CdSnO3 (space group R3c) was studied in r2SCAN+rVV10, where its mean atomic volume equals 12.3 Å^3/atom. Cs3Li3Bi2 (space group R-3m) was studied in WC, where its mean atomic volume equals 39.7 Å^3/atom. Within SCAN, B4N3As (space group P3m1) (-1.2% biaxial strain in the (0001) plane) is found to have a computed bandgap of 0.00 eV. VGaRu2 (space group P4/mmm) was studied in r²SCAN, where its density ρ equals 10.04 g/cm3, its average nearest-neighbor distance ⟨dNN⟩ equals 2.589 Å, its length of lattice vector a equals 4.195 Å, its lattice parameter c equals 3.034 Å and its mean distance between the gallium site and the 8 closest atoms equals 2.589 Å.